Calculated properties

initially bare Ir(111), after adsorbing 5.2 O per nm², 0.76 nm² cell by r2SCAN+rVV10 (remark: from a provisional projection) -> baseline mean ICOHP per surviving Ir–Ir back bond, prior to modification, surface Ir that goes on to bond 1 added O -1.53 eV, average back-bond ICOHP to Ir after surface modification (unbroken bonds, surface Ir with 1 added O) -1.39 eV